DFT results

Q: What does PBEsol (partly with r²SCAN force constants) + T-matrix and Boltzmann transport give for hydrogen replacing oxygen (H_O) in m-ZrO2 (O site with CN = 3, q = +1, defect conc. 1E20/cm3, excl. free-carrier scattering) (remark: the same calculation in r2SCAN missed its lab check on dopants that give free carriers; the defect's scattering is probably a little low; the host's anharmonic force constants fit less well than usual)?
A: The avg. phonon-defect scattering rate (ΔIFC only, f = 1.5 THz) is 0.56 ns⁻¹, the avg. phonon-defect scattering rate (ΔIFC only, f = 2 THz) is 1.9 ns⁻¹, the avg. phonon-defect scattering rate (ΔIFC only, f = 3 THz) is 14 ns⁻¹, the avg. phonon-defect scattering rate (ΔIFC only, f = 4 THz) is 40 ns⁻¹, the avg. phonon-defect scattering rate (ΔIFC only, f = 6 THz) is 64 ns⁻¹ and the avg. phonon-defect scattering rate (ΔIFC only, f = 8 THz) is 80 ns⁻¹.

Q: What does r²SCAN + T-matrix and Boltzmann transport give for Ti on Al's site in wurtzite AlN [P63mc] (neutral, 1 unpaired electron, 1e20 defects/cm³) (remark: this method missed its lab check; leaves out scattering by the defect's spin or reorientation)?
A: The avg. phonon-defect scattering rate (ΔIFC only, f = 2 THz) is 0.63 ns⁻¹, the avg. phonon-defect scattering rate (ΔIFC only, f = 3 THz) is 4.0 ns⁻¹, the avg. phonon-defect scattering rate (ΔIFC only, f = 4 THz) is 22 ns⁻¹, the avg. phonon-defect scattering rate (ΔIFC only, f = 6 THz) is 140 ns⁻¹, the avg. phonon-defect scattering rate (ΔIFC only, f = 8 THz) is 69 ns⁻¹ and the avg. phonon-defect scattering rate (ΔIFC only, f = 12 THz) is 42 ns⁻¹.

Task: estimate the r²SCAN + T-matrix and Boltzmann transport result for arsenic replacing indium (As_In) in InP (with 1 × 10²⁰ cm⁻³ of charge-neutral defects) (remark: this method missed its lab check).
Answer: avg. phonon-defect scattering rate (ΔIFC only, f = 0.5 THz) 0.76 ns⁻¹, avg. phonon-defect scattering rate (ΔIFC only, f = 1 THz) 27 ns⁻¹, avg. phonon-defect scattering rate (ΔIFC only, f = 1.5 THz) 150 ns⁻¹, avg. phonon-defect scattering rate (ΔIFC only, f = 2 THz) 46 ns⁻¹ and avg. phonon-defect scattering rate (ΔIFC only, f = 3 THz) 15 ns⁻¹

Q: What does r²SCAN + T-matrix and Boltzmann transport give for Ge on Ga's site in zinc-blende GaAs [F-43m] (charge +1, no free-carrier scattering, 1e20 defects/cm³) (remark: this method missed its lab check on dopants that give free carriers; the defect's scattering is probably a little low)?
A: The avg. phonon-defect scattering rate (ΔIFC only, f = 0.5 THz) is 0.0010 ns⁻¹, the avg. phonon-defect scattering rate (ΔIFC only, f = 1 THz) is 0.019 ns⁻¹, the avg. phonon-defect scattering rate (ΔIFC only, f = 1.5 THz) is 0.17 ns⁻¹, the avg. phonon-defect scattering rate (ΔIFC only, f = 2 THz) is 2.4 ns⁻¹, the avg. phonon-defect scattering rate (ΔIFC only, f = 3 THz) is 6.3 ns⁻¹ and the avg. phonon-defect scattering rate (ΔIFC only, f = 4 THz) is 0.73 ns⁻¹.

Q: What does HSE06 (partly with r²SCAN force constants) + T-matrix and Boltzmann transport give for fluorine replacing oxygen (F_O) in m-HfO2 (O site with CN = 3, q = -1, defect conc. 1E20/cm3, excl. free-carrier scattering) (remark: the same calculation in r2SCAN missed its lab check on dopants that give free carriers; the defect's scattering is probably a little low; the change in the bonds probably reaches beyond the atoms calculated; the host's anharmonic force constants fit less well than usual)?
A: The avg. phonon-defect scattering rate (ΔIFC only, f = 1.5 THz) is 1.8 ns⁻¹, the avg. phonon-defect scattering rate (ΔIFC only, f = 2 THz) is 6.3 ns⁻¹, the avg. phonon-defect scattering rate (ΔIFC only, f = 3 THz) is 44 ns⁻¹, the avg. phonon-defect scattering rate (ΔIFC only, f = 4 THz) is 68 ns⁻¹, the avg. phonon-defect scattering rate (ΔIFC only, f = 6 THz) is 75 ns⁻¹ and the avg. phonon-defect scattering rate (ΔIFC only, f = 8 THz) is 88 ns⁻¹.

Task: estimate the HSE06 (partly with r²SCAN force constants) + T-matrix and Boltzmann transport result for Co on C's site in 4H-SiC [P63mc] (4H polytype, quasi-cubic (k) C site, charge -1, Co relaxed off the site, like an interstitial beside a vacancy, no free-carrier scattering, 1e20 defects/cm³) (remark: the same calculation in r2SCAN missed its lab check on dopants that give free carriers; the defect's scattering is probably a little low; from a small supercell, whose images affect the defect strongly).
Answer: avg. phonon-defect scattering rate (ΔIFC only, f = 2 THz) 0.68 ns⁻¹, avg. phonon-defect scattering rate (ΔIFC only, f = 3 THz) 4.5 ns⁻¹, avg. phonon-defect scattering rate (ΔIFC only, f = 4 THz) 22 ns⁻¹, avg. phonon-defect scattering rate (ΔIFC only, f = 6 THz) 150 ns⁻¹, avg. phonon-defect scattering rate (ΔIFC only, f = 8 THz) 160 ns⁻¹ and avg. phonon-defect scattering rate (ΔIFC only, f = 12 THz) 160 ns⁻¹

Q: What does r²SCAN + T-matrix and Boltzmann transport give for tantalum replacing silicon (Ta_Si) in zincblende GeSi [F-43m] (1×10²⁰ cm⁻³ of off-center tantalum in the +1 charge state, interstitial-like with an adjacent vacancy, ordered host model, no scattering by free electrons or holes) (remark: this method missed its lab check on dopants that give free carriers; the real, disordered material conducts heat much less well)?
A: The avg. phonon-defect scattering rate (ΔIFC only, f = 0.5 THz) is 0.033 ns⁻¹, the avg. phonon-defect scattering rate (ΔIFC only, f = 1 THz) is 0.59 ns⁻¹, the avg. phonon-defect scattering rate (ΔIFC only, f = 1.5 THz) is 4.3 ns⁻¹, the avg. phonon-defect scattering rate (ΔIFC only, f = 2 THz) is 68 ns⁻¹, the avg. phonon-defect scattering rate (ΔIFC only, f = 3 THz) is 110 ns⁻¹ and the avg. phonon-defect scattering rate (ΔIFC only, f = 4 THz) is 160 ns⁻¹.

Task: estimate the PBEsol (partly with r²SCAN force constants) + T-matrix and Boltzmann transport result for a lithium interstitial defect (Li_i) in ZnInGaO4 [R3m] (ordered model, q = +1, n_def = 1×10²⁰ cm⁻³, without phonon-carrier scattering) (remark: the same calculation in r2SCAN missed its lab check on dopants that give free carriers; the defect's scattering is probably a little low; the real, disordered material conducts heat much less well).
Answer: avg. phonon-defect scattering rate (ΔIFC only, f = 0.5 THz) 0.013 ns⁻¹, avg. phonon-defect scattering rate (ΔIFC only, f = 1 THz) 0.20 ns⁻¹, avg. phonon-defect scattering rate (ΔIFC only, f = 1.5 THz) 1.2 ns⁻¹, avg. phonon-defect scattering rate (ΔIFC only, f = 2 THz) 4.5 ns⁻¹, avg. phonon-defect scattering rate (ΔIFC only, f = 3 THz) 50 ns⁻¹ and avg. phonon-defect scattering rate (ΔIFC only, f = 4 THz) 53 ns⁻¹

Task: estimate the PBEsol (partly with r²SCAN force constants) + T-matrix and Boltzmann transport result for chromium replacing boron (Cr_B) in cubic BAs [F-43m] (q = +1, S = 2/2, without phonon–carrier scattering, n_def = 1×10²⁰ cm⁻³) (remark: the same calculation in r2SCAN missed its lab check on dopants that give free carriers; leaves out scattering by the defect's spin or reorientation; from a small supercell, whose images affect the defect strongly).
Answer: avg. phonon-defect scattering rate (ΔIFC only, f = 1.5 THz) 0.98 ns⁻¹, avg. phonon-defect scattering rate (ΔIFC only, f = 2 THz) 3.9 ns⁻¹, avg. phonon-defect scattering rate (ΔIFC only, f = 3 THz) 130 ns⁻¹, avg. phonon-defect scattering rate (ΔIFC only, f = 4 THz) 130 ns⁻¹, avg. phonon-defect scattering rate (ΔIFC only, f = 6 THz) 65 ns⁻¹ and avg. phonon-defect scattering rate (ΔIFC only, f = 8 THz) 49 ns⁻¹

Q: What does HSE06 (partly with r²SCAN force constants) + T-matrix and Boltzmann transport give for arsenic replacing boron (As_B) in zincblende BP [F-43m] (with 1 × 10²⁰ cm⁻³ of charge-neutral defects) (remark: the same calculation in r2SCAN missed its lab check; rough, as its electronic state depends on the k-points; the force constants are rough)?
A: The avg. phonon-defect scattering rate (ΔIFC only, f = 1.5 THz) is 0.21 ns⁻¹, the avg. phonon-defect scattering rate (ΔIFC only, f = 2 THz) is 0.77 ns⁻¹, the avg. phonon-defect scattering rate (ΔIFC only, f = 3 THz) is 6.3 ns⁻¹, the avg. phonon-defect scattering rate (ΔIFC only, f = 4 THz) is 100 ns⁻¹, the avg. phonon-defect scattering rate (ΔIFC only, f = 6 THz) is 90 ns⁻¹ and the avg. phonon-defect scattering rate (ΔIFC only, f = 8 THz) is 110 ns⁻¹.

Q: What does HSE06 (partly with r²SCAN force constants) + T-matrix and Boltzmann transport give for hydrogen replacing oxygen (H_O) in tetragonal rutile SnO2 (charge state +1, free-carrier scattering neglected, defect concentration 1 × 10²⁰ cm⁻³) (remark: the same calculation in r2SCAN missed its lab check on dopants that give free carriers; the defect's scattering is probably a little low)?
A: The avg. phonon-defect scattering rate (ΔIFC only, f = 1.5 THz) is 19 ns⁻¹, the avg. phonon-defect scattering rate (ΔIFC only, f = 2 THz) is 150 ns⁻¹, the avg. phonon-defect scattering rate (ΔIFC only, f = 3 THz) is 68 ns⁻¹, the avg. phonon-defect scattering rate (ΔIFC only, f = 4 THz) is 42 ns⁻¹, the avg. phonon-defect scattering rate (ΔIFC only, f = 6 THz) is 75 ns⁻¹ and the avg. phonon-defect scattering rate (ΔIFC only, f = 8 THz) is 48 ns⁻¹.

Q: What does HSE06 (partly with r²SCAN force constants) + T-matrix and Boltzmann transport give for O on As's site in zinc-blende AlAs [F-43m] (charge -1, O relaxed off the site, no free-carrier scattering, 1e20 defects/cm³) (remark: the same calculation in r2SCAN missed its lab check on dopants that give free carriers; the defect's scattering is probably a little low)?
A: The avg. phonon-defect scattering rate (ΔIFC only, f = 0.5 THz) is 0.069 ns⁻¹, the avg. phonon-defect scattering rate (ΔIFC only, f = 1 THz) is 1.4 ns⁻¹, the avg. phonon-defect scattering rate (ΔIFC only, f = 1.5 THz) is 10 ns⁻¹, the avg. phonon-defect scattering rate (ΔIFC only, f = 2 THz) is 51 ns⁻¹, the avg. phonon-defect scattering rate (ΔIFC only, f = 3 THz) is 83 ns⁻¹ and the avg. phonon-defect scattering rate (ΔIFC only, f = 4 THz) is 110 ns⁻¹.

Q: What does PBEsol (partly with r²SCAN force constants) + T-matrix and Boltzmann transport give for a thallium substitutional (Tl_Si) in Si (charge state -1, free-carrier scattering neglected, defect concentration 1 × 10²⁰ cm⁻³) (remark: the same calculation in r2SCAN missed its lab check on dopants that give free carriers)?
A: The avg. phonon-defect scattering rate (ΔIFC only, f = 1 THz) is 0.041 ns⁻¹, the avg. phonon-defect scattering rate (ΔIFC only, f = 1.5 THz) is 0.22 ns⁻¹, the avg. phonon-defect scattering rate (ΔIFC only, f = 2 THz) is 0.91 ns⁻¹, the avg. phonon-defect scattering rate (ΔIFC only, f = 3 THz) is 90 ns⁻¹, the avg. phonon-defect scattering rate (ΔIFC only, f = 4 THz) is 92 ns⁻¹ and the avg. phonon-defect scattering rate (ΔIFC only, f = 6 THz) is 62 ns⁻¹.

Q: What does PBEsol (partly with r²SCAN force constants) + T-matrix and Boltzmann transport give for Cu on B's site in cubic BN (charge -2, no free-carrier scattering, 1e20 defects/cm³) (remark: the same calculation in r2SCAN missed its lab check on dopants that give free carriers; the defect's scattering is probably a little low; from a small supercell, whose images affect the defect strongly)?
A: The avg. phonon-defect scattering rate (ΔIFC only, f = 3 THz) is 0.094 ns⁻¹, the avg. phonon-defect scattering rate (ΔIFC only, f = 4 THz) is 0.31 ns⁻¹, the avg. phonon-defect scattering rate (ΔIFC only, f = 6 THz) is 1.8 ns⁻¹, the avg. phonon-defect scattering rate (ΔIFC only, f = 8 THz) is 7.9 ns⁻¹, the avg. phonon-defect scattering rate (ΔIFC only, f = 12 THz) is 170 ns⁻¹ and the avg. phonon-defect scattering rate (ΔIFC only, f = 16 THz) is 150 ns⁻¹.

Task: estimate the r²SCAN + T-matrix and Boltzmann transport result for Hf on Al's site in α-Al2O3 [R-3c] (neutral, 1 unpaired electron, 1e20 defects/cm³) (remark: this method missed its lab check; leaves out scattering by the defect's spin or reorientation).
Answer: avg. phonon-defect scattering rate (ΔIFC only, f = 2 THz) 0.27 ns⁻¹, avg. phonon-defect scattering rate (ΔIFC only, f = 3 THz) 1.3 ns⁻¹, avg. phonon-defect scattering rate (ΔIFC only, f = 4 THz) 4.4 ns⁻¹, avg. phonon-defect scattering rate (ΔIFC only, f = 6 THz) 39 ns⁻¹, avg. phonon-defect scattering rate (ΔIFC only, f = 8 THz) 100 ns⁻¹ and avg. phonon-defect scattering rate (ΔIFC only, f = 12 THz) 120 ns⁻¹

Q: What does HSE06 (partly with r²SCAN force constants) + T-matrix and Boltzmann transport give for a titanium substitutional (Ti_Ge) in Ge (with 1 × 10²⁰ cm⁻³ of charge-neutral defects) (remark: the same calculation in r2SCAN missed its lab check; from a small supercell, whose images affect the defect strongly)?
A: The avg. phonon-defect scattering rate (ΔIFC only, f = 0.5 THz) is 0.12 ns⁻¹, the avg. phonon-defect scattering rate (ΔIFC only, f = 1 THz) is 2.3 ns⁻¹, the avg. phonon-defect scattering rate (ΔIFC only, f = 1.5 THz) is 23 ns⁻¹, the avg. phonon-defect scattering rate (ΔIFC only, f = 2 THz) is 170 ns⁻¹, the avg. phonon-defect scattering rate (ΔIFC only, f = 3 THz) is 70 ns⁻¹ and the avg. phonon-defect scattering rate (ΔIFC only, f = 4 THz) is 15 ns⁻¹.